Calculated properties

low-density amorphous InGaZnO<sub>4</sub> (5.24 g/cm³), O atom (bonded to 1 Ga and 2 Zn; 2.54 Å from the defect) at an O vacancy (charge 0; the missing O was bonded to 2 Ga and 1 Zn; nearest metals Ga at 1.4 Å, Ga at 1.6 Å, Zn at 2.2 Å, Ga at 3.3 Å and In at 3.3 Å)
functional: r²SCAN
remark: such values missed their lab check; a learned potential made the glass
quadrupole coupling C_Q of ¹⁷O: 4.54 MHz
field-gradient asymmetry η: 0.51

gaseous ZnBrI⁻, doublet, anion of: bromoiodozinc
functional: ωB97X-D3(BJ)
zero-point energy: 0.028 eV

gas-phase reaction HfMeCl3 → HfMeCl2 + Cl
functional: a collision-limit estimate on ωB97M(2)//PBE0-D3(BJ)
remark: not checked against measurements
log10 of an upper bound on the high-pressure rate constant in s⁻¹ (200 °C): -39.9
log10 of an upper bound on the high-pressure rate constant in s⁻¹ (300 °C): -29.8
log10 of an upper bound on the high-pressure rate constant in s⁻¹ (400 °C): -22.8

amorphous 2:2:1 indium-gallium-zinc oxide, In atom (bonded to 5 O; 2.99 Å from the defect) at interstitial H (charge +1; as a hydroxyl; nearest metals In at 2.6 Å, In at 2.8 Å, In at 2.9 Å, In at 3.0 Å and Ga at 3.1 Å)
functional: r²SCAN
remark: such values missed their lab check, which had only other elements; a learned potential made the glass
quadrupole coupling C_Q of ¹¹⁵In: -333 MHz
field-gradient asymmetry η: 0.75

gaseous CuC10H17N2, the monomer of Cu2(C10H17N2)2 (C10H17N2 has SMILES CC1(C)CC2CC(C)(C)[N-]C2=N1), from the crystal with space group Pbca, 4 formula units per primitive cell
functional: rev-vdW-DF2
dipole moment: 2.90 D
lowest harmonic wavenumber: 45 cm-1

the aqueous cleavage of the Si-O bond of Si(CH3)2(OH)-OSiH3 (a cluster model of a low-k organosilicate) by HF, 3 further explicit waters, etchant at 1 mol/L, associative path
functional: DLPNO-CCSD(T)/CBS//B3LYP-D4 plus ωB97M-V/SMD solvation
remark: this method missed its lab check
Gibbs energy of the reactant complex relative to the separated reactants (25 °C): 27.7 kJ/mol
Gibbs energy of the first transition state relative to the separated reactants (Si-F forms and 3 H transfers, 25 °C): 93.3 kJ/mol
Gibbs energy of the first intermediate relative to the separated reactants (adduct, 25 °C): 79.3 kJ/mol
Gibbs energy of the second intermediate relative to the separated reactants (adduct, 25 °C): 83.8 kJ/mol
Gibbs energy of the product complex relative to the separated reactants (25 °C): 12.3 kJ/mol

a-SiO<sub>2</sub>, surface OH number density = 4.1 per nm², etch step (*O)3Si(OH) + HF(g) + HF(g) → (*O)3SiF + HF(g) + H2O(g) (HF replacing OH, with a second HF as the proton's relay), one Si at the site coordinated before the step to O at 1.60, 1.63, 1.64 and 1.64 Å, 1.45 nm² simulation cell
functional: rev-vdW-DF2//r2SCAN+rVV10
remark: r2SCAN+rVV10 missed its lab check on barriers; one patch of a glass that a learned potential made; one site of one small amorphous model; the surface is metastable, as it has a lower form
activation barrier (from the adsorbed state): 0.70 eV
transition-state energy (relative to the separated reactants): -0.50 eV
reverse barrier (from the adsorbed products): 1.05 eV
overall barrier (largest rise from any state to a later one, desorption included): 1.31 eV

pristine Si(100) in the p(2×2) asymmetric-dimer structure, one impact of a neutral 50 eV Ar atom, incidence: normal, aim offset: 0.1 Å from the highest Si, impact parameters: 0.10 Å (Si, top) and 1.82 Å (Si, 1.4 Å below top), slab: 0 K
functional: r2SCAN molecular dynamics
remark: not checked against measurements; a longer run might end differently; one trajectory, not a mean
number of the slab's bonds left broken (between the atoms that remain, after relaxing): 10
number of new bonds in the slab (between the atoms that remain, after relaxing): 17

gas-phase dissociative ionization e⁻ + InHEt → InH⁺ + C2H5 + 2 e⁻
functional: PBE0-D3(BJ)//ωB97X-D3(BJ)
remark: not checked against measurements
thermochemical threshold energy at 0 K: 8.84 eV

boron–tin neutral-atom pair in isolation, lowest state found, E(AB) − E(A) − E(B)
functional: scalar-relativistic ωB97M-V
remark: not checked against measurements
interaction energy (0.125 Å apart): 11358.7 eV
interaction energy (0.15 Å apart): 8279.4 eV
interaction energy (0.2 Å apart): 4881.5 eV
interaction energy (0.25 Å apart): 3072.3 eV
interaction energy (0.3 Å apart): 2019.1 eV
interaction energy (0.35 Å apart): 1386.9 eV

a free-standing (001) film of 6 cation layers cut from tetragonal (P42/nmc) ZrO2, indexed on a 3.6 × 3.6 × 5.2 Å cell, with 4 H2O taken up on each face per 26 Å² cell
functional: HSE06 on r2SCAN+rVV10 geometries
remark: not checked against measurements; it may have no barrier to the lower form; some molecules are loosely bound and turn easily; sensitive to the arrangement of H; only metastable; the k-mesh can miss a band edge
ionisation energy (mean of both faces): 8.18 eV
electron affinity (mean of both faces): 2.47 eV
calculated band gap (counting any surface states): 5.71 eV

Al<sub>0.75</sub>Sc<sub>0.25</sub>N in the flat-layer P6_3/mmc-type hexagonal structure (planarity imposed), 16.7% of cation sites occupied by Gd, zero pressure, one Al<sub>28</sub>Sc<sub>12</sub>Gd<sub>8</sub>N<sub>48</sub> SQS
functional: GGA-PBEsol
remark: not checked against measurements
energy relative to the wurtzite phase: 102.7 meV per formula unit

NbPtGe [Pnma], crystal structure from r2SCAN, cell edges b, a, c in order of increasing length
functional: PBEsol + Boltzmann transport with a constant mean free path
remark: the same calculation in r2SCAN missed its lab check
ordinary weak-field Hall coefficient at 295 K (negative if electron-like) (field along a): -1.76 ×10⁻¹⁰ m³/C
ordinary weak-field Hall coefficient at 295 K (negative if electron-like) (field along b): -7.06 ×10⁻¹⁰ m³/C
ordinary weak-field Hall coefficient at 295 K (negative if electron-like) (field along c): -2.95 ×10⁻¹⁰ m³/C
ordinary weak-field Hall coefficient at 295 K (negative if electron-like) (averaged over directions): -3.92 ×10⁻¹⁰ m³/C

reaction IrCp(CO)2(g) + 25/2 O3(g) → Ir(s) + 5 CO2(g) + 2 CO(g) + 25/2 O2(g) + 5/2 H2O(g)
functional: rev-vdW-DF2
remark: this method missed its lab check, putting depositions too far uphill
electronic reaction energy: -41.64 eV
reaction free energy with each gas at 1 bar (200 °C): -47.30 eV
reaction free energy with each gas at 1 bar (300 °C): -48.51 eV
reaction free energy with each gas at 1 bar (400 °C): -49.69 eV

bare Mo(110) facet, reaction Ta(NMe2)5 → Ta(NMe2)4* + NMe2* (dissociative adsorption), in-plane supercell area 1.12 nm²
functional: r2SCAN+rVV10
zero-point correction to the reaction energy (from the separated reactants to the product): -0.06 eV

Ta(CH<sub>3</sub>O)<sub>5</sub> adsorbed on the (10-12) facet of TaSi<sub>2</sub> with Si as the terminating layer
functional: detailed balance with unit sticking on rev-vdW-DF2
remark: this method missed its lab check on binding energies
log10 of the desorption rate constant in s⁻¹ (200 °C): 3.9
log10 of the desorption rate constant in s⁻¹ (300 °C): 7.0
log10 of the desorption rate constant in s⁻¹ (400 °C): 9.1

gas-phase reaction RuHF5 → RuF4 + HF
functional: PBE0-D3(BJ)
remark: not checked against measurements; a species has a lower, rearranged form
reaction enthalpy at 298 K: -227.9 kJ/mol
reaction entropy at 298 K and 1 bar: 138 J/(mol K)

wurtzite AlN [P63mc], Ge on N's site, net spin 1 μB at charge 0 and 0 μB at charge -1
functional: HSE
remark: such energies were too low in their lab check
vertical emission energy if radiative (electron capture at charge 0): 1.93 eV
vertical photoionization energy (electron release from charge -1): 3.34 eV
vertical emission energy if radiative (hole capture at charge -1): 2.26 eV
vertical photoionization energy (hole release from charge 0): 3.67 eV

tetragonal (P42/nmc) phase of Hf<sub>0.5</sub>Zr<sub>0.5</sub>O<sub>2</sub> doped with Mg on 9.38% of cation sites, with 4.69% of the O sites vacant for charge compensation, zero pressure, one Zr<sub>15</sub>Hf<sub>14</sub>Mg<sub>3</sub>O<sub>61</sub> SQS
functional: GGA-PBEsol
remark: not checked against measurements
shortest edge of the pseudocubic cell: 5.055 Å
middle edge of the pseudocubic cell: 5.056 Å
longest edge of the pseudocubic cell: 5.102 Å

zincblende Si<sub>0.5</sub>Ge<sub>0.5</sub>, pair made of a P-on-Ge substitution and interstitial O, ordered phase of the alloy, minimum-energy defect configuration at each q
functional: DD-r2SCAN
remark: not checked against measurements
transition level above valence band (+1/-1): 0.89 eV
pressure coefficient of the transition level's height above the valence band (+1/-1): -23 meV/GPa
pressure coefficient of the transition level's depth below the conduction band (+1/-1): 7 meV/GPa

[Zn(N<sub>2</sub>H<sub>4</sub>)(H<sub>2</sub>O)<sub>5</sub>]²⁺ complex in water, octahedral, singlet, ligand bound by 1 amine N; ligand, in any protonation state: hydrazine
functional: B3LYP-D4/C-PCM with 12 explicit outer waters
mean bond length from Zn to the ligand's amine N: 2.114 Å
mean bond length from Zn to water: 2.173 Å
number of hydrogen bonds donated to the outer waters: 11
number of hydrogen bonds accepted from the outer waters: 3

orthorhombic ScRuSi
functional: PBEsol + Boltzmann transport
remark: the same calculation in r2SCAN missed its lab check; the mean free path is too short for Boltzmann transport to be reliable
phonon-limited resistivity at 373 K (along a): 150 μΩ cm
phonon-limited resistivity at 373 K (along b): 55.7 μΩ cm
phonon-limited resistivity at 373 K (along c): 87.5 μΩ cm
phonon-limited resistivity at 373 K (averaged over directions): 83.3 μΩ cm

gas-phase reaction Sn(MeCp)2 → Sn(MeCp) + MeCp
functional: r2SCAN-D4//PBE0-D3(BJ)
remark: not checked against measurements
bond dissociation enthalpy at 298 K: 243.0 kJ/mol

gaseous MoCl4(PMe3)2⁻, quartet, anion of: tetrachlorobis(trimethylphosphine)molybdenum
functional: ωB97M-V//ωB97X-D3(BJ)
remark: the doublet is spin-contaminated, so the true gap may differ much
electronic energy of the doublet relative to the quartet: 0.54 eV